First-principles data

AgRbSe (P6_3/mmc, No. 194) by r²SCAN => volume 29.7 Å³/atom